First-principles data

DD-r2SCAN predicts that the vacancy–tungsten complex (VO–WHf) in baddeleyite-type hafnium oxide (O site of CN 3 (mean O–Hf 2.08 Å), net spin 2 μB at charge +2, 1 μB at charge +1, metastable at charges +2 and +1) (remark: the host also self-traps holes; such values missed their lab check) has a vertical emission energy for radiative hole capture at charge state +1 of 2.90 eV and an E_opt (vertical), hole photoionization to the valence band from charge +2 of 4.86 eV.
PBE0-D3(BJ)//ωB97X-D3(BJ) predicts that the pre-reactive complex for the protonolysis reaction W(NH₂)₃F₃ + NH₃ → W(NH₂)₄F₂ + HF in the gas phase (in the singlet electronic state) (remark: not checked against measurements) has an enthalpy change from the free reactants at 298 K of -23.1 kJ/mol.
PBEsol on HSE06 geometries predicts that the germanium–carbon complex (GeSi–CSi) in β-silicon nitride (charge -1, spin 1/2, about C1 symmetry, nucleus: N with 1 C at 1.44 Å and 2 Si at 1.75 to 1.76 Å, 1.44 Å from the atom with the most spin) has an a_iso(¹⁴N) of -3.04 MHz, an axial part b of the ¹⁴N hyperfine interaction (A∥ = a_iso + 2b) of 2.99 MHz, a ¹⁴N quadrupole coupling constant e²qQ/h of -3.05 MHz and an atomic spin population (Voronoi partitioning) of 0.066 electrons.
DD-r2SCAN predicts that the carbon–titanium complex (Cᵢ–Ti_Si) in 4H-silicon carbide [P6₃mc, hexagonal] (charge-state-specific ground-state geometry) (remark: not checked against measurements) has a (0/-) defect level above the top of the valence band of 2.32 eV, a rate of change with pressure of E_T − E_V for the (0/-1) level of 12 meV/GPa and a pressure coefficient of E_C − ε(0/-1) of -9 meV/GPa.
PBEsol on HSE06 geometries predicts that the sodium–aluminum complex (Naᵢ–Al_Si) in quartz (silica) [P3₂21, trigonal] (charge -1, spin 1/2, about C1 symmetry, nucleus: Si with 4 O at 1.65 to 1.78 Å, with the most spin) (remark: this charge is never the stable one; the isotropic part lacks core polarization) has an isotropic part of the ²⁹Si hyperfine tensor of -945 MHz and an A_dip(²⁹Si) (A∥ = A_iso + 2A_dip) of -35.7 MHz.
HSE06 at r2SCAN's lattice gives the lithium–gold complex (Liᵢ–Au_Si) in Si (silicon) (charge state -1, Cs symmetry, close to C3v) a Li-Au bond distance at the defect in the 64-site cell with one k-point of 2.435 Å.
DFT-HSE06 predicts that the yttrium–tantalum complex (YHf–TaHf) in HfZrO₄ (HZO) [Pc, monoclinic] (polar orthorhombic phase, Hf and Zr in alternate (001) planes, charge +1, spin 1/2, about C1 symmetry, nucleus: Hf with 7 O at 2.09 to 2.28 Å, 2.12 Å from the atom with the most spin) (remark: a lower, rearranged state exists; the isotropic part lacks core polarization) has an isotropic hyperfine coupling constant of ¹⁷⁷Hf of -16.5 MHz and an axial part (A∥ − A_iso)/2 of the ¹⁷⁷Hf hyperfine tensor of -0.51 MHz.
HSE06 ΔSCF on r2SCAN geometries gives an In atom (neighbours O at 2.13, 2.15, 2.16 and 2.17 Å; H at 1.86 Å; nearest metal In at 3.30 Å; 1.86 Å from the defect) at an O vacancy holding one H (charge -1; as H on metal; the missing O was bonded to 4 In; nearest metals In at 2.0 Å, In at 2.4 Å, Zn at 2.6 Å, In at 2.8 Å and In at 2.8 Å) in amorphous phase of In-Ga-Zn-O with 10:1:1 cation stoichiometry (remark: not checked against measurements; a learned potential made the glass; it may ionize in a larger cell; metals trap two of the electrons, and in HSE06 such forms are almost never as stable as charge +1; includes a lasting rearrangement of the glass; without the cell's charged background, about 0.2 eV higher per unit of positive charge) an In 3d binding energy relative to the average for indium in the defect-free film of 0.43 eV.
optB88-vdW//rev-vdW-DF2 gives NO on Mo(110) in the presence of preadsorbed EtCp (2.3 ligands/nm²) (cell cross-section 1.75 nm^2) (remark: the same calculation in rev-vdW-DF2 missed its lab check on clean surfaces) an energy of adsorption (negative = exothermic) of -3.74 eV.
optB88-vdW//rev-vdW-DF2 gives CH₃O(ads) on CoSi₂(110), mixed Co–Si termination (cell cross-section 1.21 nm^2) (remark: not checked against measurements; the surface itself rearranges; at best metastable in rev-vdW-DF2; lies above a mixture of thinner and denser layers in rev-vdW-DF2) an adlayer formation energy per adsorbate at 11.5 nm⁻², from CH₄(g), H₂O(g) and H₂(g) of 0.65 eV.
HSE06 on r2SCAN geometries gives a Ga atom (bonded to 4 O; 3.25 Å from the defect) at interstitial H (charge -1; as a hydroxyl; nearest metals Ga at 2.5 Å, Ga at 2.5 Å, Ga at 2.5 Å, Zn at 2.6 Å and Ga at 3.2 Å) in amorphous Ga-Zn mixed oxide with a molar Ga-to-Zn ratio of 5:1 (remark: such values missed their lab check; a learned potential made the glass; metals trap two of the electrons) a ⁷¹Ga QCC (C_Q) of -19.6 MHz.
HISS predicts that a regular Si atom (as a self-trapping site) near the interface of SiO2 on Si3N4 (site in the amorphous Si₃N₄ film, 2.4 Å off interface 1, CN = 4 (N)) (remark: one site in one model; shallow levels aren't counted) has a stable charge state at the a-Si₃N₄ VBM of 0.00 e and a stable charge state with the Fermi level at the conduction band minimum of a-Si₃N₄ of -2 e.
r2SCAN+rVV10 gives a lone Mg ad-atom on Al(100) (remark: this method missed its lab check on metal adatoms) an atomic adsorption energy with respect to the isolated atom (negative means binding) of -1.487 eV.
HISS predicts that In on Hf's site near the interface of amorphous HfO2 on amorphous InGaZnO4 (2.1 Å into the amorphous HfO2 from interface 1, at a site bonded to 7 O) (remark: one site in one model; a metastable level in HSE06; the same calculation in HSE06 missed its lab check) has a thermodynamic charge-state transition energy (0/-1) measured from the valence band top of amorphous InGaZnO₄ of 1.74 eV.
rev-vdW-DF2//r2SCAN+rVV10 gives the removal of one surface atom as GeH2(g) on Ge(110), with one H on each top Ge atom, after adsorbing 1.5 H per nm² (1.36 nm² cell) (remark: not checked against measurements; a rebuilt layer, which a real surface needn't reach; an upper bound) a ΔE_removal at the most favorable site found, with any ligands drawn from the surface of 3.39 eV.
optB86b-vdW on r2SCAN geometries gives Ir migration by the vacancy mechanism in RuSi [Pm-3m] (on Ru's site, paired with a vacancy of Ru) (remark: not checked against measurements; an upper bound; activation energies built on it missed their lab check) an activation energy for migration in three dimensions of 3.86 eV and an E_saddle,max (solute hops) − E_min (solute–vacancy pair) of 3.62 eV.